Q: What does r2SCAN give for GaIn₃Sb₄ in No. 121?
A: The configurational energy (P4̄m2 ordering taken as zero) is -4.585 meV per atom.